compound; case; functional; remark; ⁷¹Ga quadrupolar coupling constant C_Q [MHz]
a-InGaZnO4 at a low density of 5.53 g/cm³; "Ga atom (bonded to 4 O; 2.82 Å from the defect) at an O vacancy holding one H (charge -1; as H on metal; the missing O was bonded to 1 In, 1 Ga and 1 Zn; nearest metals Zn at 1.8 Å, In at 2.4 Å, Ga at 2.8 Å, In at 2.9 Å and Zn at 3.0 Å)"; HSE06 on r²SCAN geometries; "such values missed their lab check; a learned potential made the glass; metals trap two of the electrons, and in HSE06 such forms are almost never as stable as charge +1; includes a lasting rearrangement of the glass"; 25.4